{"formula": "low-density amorphous InGaZnO4 (5.53 g/cm³)", "case": "Ga atom (bonded to 4 O; 2.89 Å from the defect) at an O vacancy (charge +2; the missing O was bonded to 2 Ga and 2 Zn; nearest metals Zn at 2.1 Å, Ga at 2.3 Å, Ga at 2.4 Å, Zn at 2.4 Å and Ga at 2.9 Å)", "xc": "r2SCAN", "remark": "not checked against measurements; a learned potential made the glass; without the cell's charged background, about 0.2 eV higher per unit of positive charge; with the core hole its sign may differ", "Ga 1s binding energy shift in the initial-state approximation, relative to the Ga mean in the pristine film [eV]": 0.61, "initial-state Ga 1s core-level binding energy shift relative to the same atom in the defect-free structure [eV]": 0.30}
{"formula": "amorphous Ga2O3", "case": "Ga atom (bonded to 4 O; to 5 O without the defect; 2.48 Å from the defect) at an O vacancy (charge 0; the missing O was bonded to 3 Ga; nearest metals Ga at 1.5 Å, Ga at 1.6 Å, Ga at 2.5 Å, Ga at 3.3 Å and Ga at 3.3 Å)", "xc": "r2SCAN", "remark": "not checked against measurements; a learned potential made the glass; with the core hole its sign may differ", "Ga 1s binding energy shift in the initial-state approximation, relative to the Ga mean in the pristine film [eV]": 0.51, "initial-state Ga 1s core-level binding energy shift relative to the same atom in the defect-free structure [eV]": 0.20}